Simulation summary

| Formula | Symmetry | System | Method | Remark | Result |
|---|---|---|---|---|---|
| 3R-MoS2 | No. 160 | Br(S), at the 3a Wyckoff position with 3 Mo nearest neighbours, average distance 2.40 Å | DD-RSH-CAM | this method missed its lab check on levels | zero phonon line (hole capture at charge 0) 0.85 eV; relaxation energy (hole capture at charge 0) 0.13 eV; mean phonon energy (hole capture at charge 0) 29 meV; lower bound on the Huang Rhys factor (hole capture at charge 0) 4.5; classical barrier to nonradiative capture (hole capture at charge 0) 0.99 eV; emission peak if radiative (hole capture at charge 0) 0.72 eV |
| bare monoclinic ZrO2(-111) | - | F atom (bonded to W; F-W 1.85 Å) of intact adsorbed WF6, coverage 0.75 per nm² | r2SCAN ΔSCF on r2SCAN+rVV10 geometries | not checked against measurements; at best metastable, as a reacted form is lower | initial-state part of the F 1s shift (relative to F bonded to W in gaseous WF6) -1.44 eV |